Simulation summary

* InP (indium phosphide), N_P-V_In associate, charge -2, spin 1/2, about Cs symmetry, nucleus: P with 3 In at 2.52 to 2.53 Å, 3.99 Å from the atom with the most spin, mean of 2 alike: PBEsol on HSE06 geometries integrated spin magnetization in the atom's Voronoi volume 0.035 electrons
* amorphous HfO2 with 6.7 OH groups per square nanometer, reaction O-Hf(C5H5)(NMe2)2* + H2O → O-Hf(C5H5)(NMe2)(OH)* + HNMe2 (co-reactant's ligand exchange; following O-H* + HfCp(NMe2)3 → O-Hf(C5H5)(NMe2)2* + HNMe2; the grafted Hf is bonded to one O and one OH of the surface), 1.19 nm² supercell: transition-state theory on RPBE//r2SCAN+rVV10 (remark: r2SCAN+rVV10 missed its lab check on barriers; a higher saddle may lie on the way; one patch of a glass that a learned potential made; the barrier may be largely the molecule's release from another site) log₁₀ of the rate of crossing the barrier from the gas, per free site, in s⁻¹, at p = 1 Torr and T = 100 °C -0.5, log₁₀ of the rate of crossing the barrier from the gas, per free site, in s⁻¹, at p = 1 Torr and T = 200 °C 0.1, log₁₀ of the rate of crossing the barrier from the gas, per free site, in s⁻¹, at p = 1 Torr and T = 300 °C 0.5, log₁₀ of the rate of crossing the barrier from the gas, per free site, in s⁻¹, at p = 1 Torr and T = 400 °C 0.8, log10 k (s⁻¹) for barrier crossing from the adsorbed state, 100 °C 7.2, log10 k (s⁻¹) for barrier crossing from the adsorbed state, 200 °C 8.3
* Ir (iridium) (Fm-3m, No. 225), interstitial N paired with Mn substituting for Ir, 108-site cell, 1.80 Å separation, no common host neighbours, N with 3 Ir neighbours: RPBE on rescaled r2SCAN geometries (remark: not checked against measurements; the functionals find different magnetic states) binding energy Eb (positive values indicate an attractive interaction) 0.609 eV
* β-Si3N4(0001) with 6.0 NH2 and 6.0 NH per nm², etch step (*N)2SiF2 + HCl(g) → (*N)SiClF2 + *NH (HCl breaking the Si-N back bond; once the site has reacted with 1 HF; the site also has a dative bond to *NH2), 1.50 nm² cell: transition-state theory on RPBE//r2SCAN+rVV10 (remark: r2SCAN+rVV10 missed its lab check on barriers; a higher saddle may lie on the way; a lower path may exist) log10 of the rate per vacant site in s⁻¹ for barrier crossing from the gas phase, 1 Torr and 250 °C -27.2, log10 of the rate per vacant site in s⁻¹ for barrier crossing from the gas phase, 1 Torr and 600 °C -15.5, log10 k (k in s⁻¹) at 25 °C, starting from the adsorbed state -45.9, log10 k (k in s⁻¹) at 250 °C, starting from the adsorbed state -20.9, log10 k (k in s⁻¹) at 600 °C, starting from the adsorbed state -7.5
* ZnTe (zinc telluride), Al_Zn-Al_Zn associate, ground-state configuration in each charge state: HSE06 (remark: the pair may not be bound; not checked against measurements) ε(0/2+) − Ev 1.75 eV, dε(+2/0)/dP, referenced to the VBM -24 meV/GPa, linear pressure coefficient of E_CBM − ε(+2/0) 134 meV/GPa
* A1 (fcc) Cu as an ideal crystal, 0 K tensile loading normal to (410), laterally clamped and unsheared, slip excluded by the minimal cell, tension-positive convention: RPBE normal stress under 18% tensile strain 16.4 GPa, normal stress under 21% tensile strain 17.5 GPa, normal stress under 24% tensile strain 18.2 GPa, normal stress under 27% tensile strain 18.7 GPa, normal stress under 30% tensile strain 19.0 GPa, normal stress under 33% tensile strain 19.0 GPa
* bare rutile SnO2(110), ordered monolayer of the thiol C11H24S (R-SH → RS* + H*, R = undecyl, H* on a surface anion), coverage 2.33 molecules nm⁻², 1 per surface cell: optB88-vdW on rev-vdW-DF2 geometries (remark: this kind of calculation missed its lab check; sensitive to the slab's thickness; such changes were mostly too negative) ΔΦ (vacuum level shift, no band bending) -1.15 eV
* hydroxylated w-ZnO(0001) with a bridging OH coverage of 5.6 nm⁻², C atom (in C2H5; bonded to 2 H and C, and to Zn of the surface) of reacted GaEt3 (split into C4H10Ga (on O) and C2H5 (on Zn)), θ = 0.92 nm⁻²: r2SCAN ΔSCF on r2SCAN+rVV10 geometries (remark: its lab check passed, but had no case like this; the slab has an unscreened polarization field; the slab's own field lowers the top's lines by roughly 0.2 eV against the substrate's; other products may be lower) C 1s BE (vs. E_vac of the adsorbate-free surface, one-point calibration to experiment) 286.24 eV
* 3C-silicon carbide (F-43m, No. 216), Ag_Si, net magnetization 3 μB (q = 0), 2 μB (q = -1): r2SCAN (remark: the spin is unsure; the carrier changes its orbital on the way; such barriers missed their lab check, and real ones can be far lower) Marcus barrier for electron capture in charge state 0 0.05 eV, Eb (Marcus), hole capture, q = -1 1.22 eV
* Ti2N (dititanium nitride) (P4_2/mnm, No. 136), I hopping between interstitial positions: r2SCAN+rVV10 on rescaled r2SCAN geometries (remark: not checked against measurements; the lowest interstitial has a host atom off its site, which may take a high barrier to reach; in the undisturbed crystal it would dissolve less, bind to vacancies more strongly and perhaps move faster; the small cell strains the interstitial, raising its energy; the small cell strains the saddle, raising its energy; reaching this path from the most stable site may cost more) activation barrier for 3D migration neglecting zero-point vibrational energy 2.17 eV, 3D diffusion barrier with r2SCAN zero-point correction 2.16 eV
* reaction NiCp(NO)* → Ni(Cp)* + NO* on Ni-terminated δ-Ni2Si(100) (axes b < a < c) precovered with 4.8 I per nm², supercell area of 1.05 nm²: RPBE//rev-vdW-DF2 (remark: no saddle was found on the path; the reactant is unbound in this method, so this means little) Ea along the proposed path (from the adsorbed reactant) 0.22 eV
* Nb2N (diniobium nitride) (P-31m, No. 162), Ta diffusing by the vacancy mechanism, at a Nb lattice site with a paired Nb vacancy, rich limits bounded by the pure elements or by spontaneously forming vacancies, no competing compounds included: PBEsol on r2SCAN geometries (remark: the same calculation in r2SCAN missed its lab check; diffusion in real samples may be far faster) diffusion activation energy at the equilibrium vacancy concentration under Nb-rich conditions 6.65 eV, diffusion activation energy at the equilibrium vacancy concentration under N-rich conditions 5.04 eV
* the aqueous cleavage of the Ti-O bond of Ti(OH)F2-OTi(OH)3 (a cluster model of TiO2) by HF with H3O⁺, 3 further explicit waters, etchant at 1 mol/L, its parts already together, a path on which the metal first binds the new group: ωB97M-V/SMD//B3LYP-D4 (remark: this method missed its lab check; the change with temperature is unreliable; the metal has fewer neighbors than in many solids, so may react far more easily than its film; the metal may hold too few waters; ωB97M-V's barriers on metals are below measured ones; forms with a further bridge, which can be much lower, were left out) effective activation Gibbs energy at 80 °C (maximum rise above the lowest preceding minimum, reactants included) 57.5 kJ/mol, log10(k_Eyring/s⁻¹) per bond at 80 °C with 1 mol/L pre-associated etchant 4.4
* an O vacancy with added H near the interface of amorphous HfO2 on amorphous Al2O3, 0.9 Å into the amorphous Al2O3 from interface 1: TASK (remark: one site in one model; a metastable level in HSE06; the same calculation in HSE06 missed its lab check) defect level (+1/0) above EV of a-HfO2 4.78 eV
* outward diffusion of F at the Si/Ti-terminated Ti5Si3(0001) surface, 2.1 F atoms/nm², from its most stable site up to 2.15 Å deep to that on the surface: RPBE on rescaled rev-vdW-DF2 geometries (remark: not checked against measurements; not fully relaxed) effective barrier for the overall process, ZPE not included 0.35 eV
* bare Si0.5Ge0.5(100), with buckled dimers (p(2×2)), one impact of a neutral 50 eV Ar atom, incident along the normal, aimed at a point 0.1 Å from the middle of the widest gap between the top atoms, on a line that passes 0.51 Å from Ge 2.9 Å below the top and 1.52 Å from Ge 4.3 Å below the top, slab at 0 K: r2SCAN molecular dynamics (remark: not checked against measurements; the slab is thin for this impact; not converged with the k-mesh; one trajectory, not a mean) number of the slab's original bonds that stay broken between surviving atoms after relaxing 4, number of bonds formed anew between the slab's remaining atoms, relaxed structure 9